{"formula": "hydroxylated wurtzite ZnO(0001), with 5.6 bridging OH per nm²", "case": "surface O atom (bonded to H and Zn, and to Al of the adsorbate; donating an H bond to O; 0.6 Å above the adsorbate-free surface's top heavy atom) beside reacted AlEt3 (split into C4H10Al (on O) and C2H5 (on Zn)), coverage 0.92 per nm²", "xc": "r²SCAN+rVV10", "remark": "the slab has an unscreened polarization field; other products may be lower", "O–H bond length [Å]": 1.00, "O–Zn bond length [Å]": 1.98, "O–Al bond length to the adsorbate [Å]": 1.77, "H-to-acceptor separation in the H bond donated to oxygen [Å]": 1.66}
{"formula": "TiO2(001) (anatase, hydroxylated, terminal OH at 4.7 nm⁻²)", "case": "surface O atom (bonded to H and 2 Ti, and to Ti of the adsorbate; donating an H bond to O; 1.2 Å below the adsorbate-free surface's top heavy atom) beside the adsorbed product of the step O-H* + Ti(OEt)4 → O-Ti(OEt)3* + EtOH, surface concentration Γ = 0.78 nm⁻²", "xc": "r²SCAN+rVV10", "remark": "the real surface's full reconstruction is left out; the product may have lower forms", "O–H bond length [Å]": 0.97, "shortest O–Ti bond length [Å]": 2.07, "d_max(O–Ti) [Å]": 2.49, "O–Ti bond length to the adsorbate [Å]": 2.11, "H-to-acceptor separation in the H bond donated to oxygen [Å]": 2.12}
{"formula": "hydroxylated α-Al2O3(0001) surface with 15.3 bridging OH groups per nm²", "case": "surface O atom (bonded to H and 2 Al, and to Al of the adsorbate; donating an H bond to O; 0.2 Å above the adsorbate-free surface's top heavy atom) beside the adsorbed product of the step O-H* + AlMe3 → O-AlMe2* + CH4, surface concentration Γ = 0.73 nm⁻²", "xc": "r²SCAN+rVV10", "remark": "the product may have lower forms", "O–H bond length [Å]": 0.97, "shortest O–Al bond length [Å]": 1.89, "d_max(O–Al) [Å]": 2.21, "O–Al bond length to the adsorbate [Å]": 1.91, "H-to-acceptor separation in the H bond donated to oxygen [Å]": 2.05}